formula & space group & system & functional & remark & result & measured \\
\hline
orthorhombic Fe$_2$PtAu$_3$Ir$_2$ & Pmmm, No. 47 & -0.8% isotropic strain within the (010) plane & r2SCAN & - & average DOS within approximately ±0.2 eV of the Fermi level 0.690 states/eV per atom; spin polarization near the Fermi level -52.03 %; largest atomic spin magnetic moment 3.428 Bohr magnetons & - \\
orthorhombic La$_2$Pt$_2$SiGe$_3$ & Amm2, No. 38 & +3% [001] uniaxial strain & OFR2 & - & average DOS within approximately ±0.2 eV of the Fermi level 0.371 states/eV per atom & - \\
rhombohedral Nb$_3$VC$_3$ & R3m, No. 160 & - & MS-PBEl & - & average DOS within approximately ±0.2 eV of the Fermi level 0.462 states/eV per atom & - \\
tetragonal Au$_8$Ag & I4/mmm, No. 139 & -1% [110] uniaxial strain & HISS & - & average DOS within approximately ±0.2 eV of the Fermi level 0.220 states/eV per atom & - \\
NiAs-type ScTe & - & -2.4% [11$\bar{2}$0] uniaxial strain & LDA & - & average DOS within approximately ±0.2 eV of the Fermi level 0.869 states/eV per atom; mean Fermi speed 2.876 10⁵ m/s & - \\
cubic Mn$_3$Pt & Pm$\bar{3}$n, No. 223 & - & r2SCAN & - & average DOS within approximately ±0.2 eV of the Fermi level 0.656 states/eV per atom; spin polarization near the Fermi level -53.36 %; shear modulus (VRH average) 48.73 GPa; Young's modulus (Voigt–Reuss–Hill average) 128.2 GPa; elastic modulus C$_{11}$ 222.2 GPa; elastic modulus C$_{12}$ 62.94 GPa & - \\
PuCo2 & Fd-3m & - & PBEsol+SOC & doubtful: the run may have ended in a false, metastable or unconverged electronic or spin state & average DOS within approximately ±0.2 eV of the Fermi level 3.187 states/eV per atom; largest atomic spin magnetic moment 0.005 Bohr magnetons & - \\
tetragonal AgZnTe$_2$ & I$\bar{4}$2d, No. 122 & +3% [110] uniaxial strain & r2SCAN & - & average DOS within approximately ±0.2 eV of the Fermi level 0.644 states/eV per atom; ΔE vs. the undeformed cell 2.438 meV/atom; σ (uniaxial, tension positive) 1.032 GPa & - \\
GaMnRh2 & P4/mmm & - & MVS & - & average DOS within approximately ±0.2 eV of the Fermi level 0.481 states/eV per atom; spin polarization near the Fermi level 45.41 %; largest atomic spin magnetic moment 3.834 Bohr magnetons & - \\
L12 AuCu$_3$ & Pm$\bar{3}$m, No. 221 & - & MS2 & - & average DOS within approximately ±0.2 eV of the Fermi level 0.282 states/eV per atom; mean Fermi speed 8.510 10⁵ m/s & - \\
CoPt & R-3m & at 10 GPa & LDA & - & average DOS within approximately ±0.2 eV of the Fermi level 1.022 states/eV per atom; mean Fermi speed 4.073 10⁵ m/s; spin polarization near the Fermi level -63.45 %; largest atomic spin magnetic moment 1.863 Bohr magnetons & CoPt (CuAuI type, P4/mmm) at ambient pressure: ordered moment 1.6 μB (for Co, ordered) \\
monoclinic Lu$_3$ScHfN$_4$ & Cm, No. 8 & - & WC & - & average DOS within approximately ±0.2 eV of the Fermi level 0.300 states/eV per atom & - \\